Computed values

* m-zirconium dioxide, C in an interstitial position, N↑ − N↓ equivalent to 0 μB at q = +4 and 1 μB at q = +3, higher-lying local minimum at q = +4: r²SCAN (remark: one charge is never the lowest (negative U); the host also self-traps holes; such energies were too low in their lab check) vertical valence-band-to-defect transition energy, initial charge +4 3.64 eV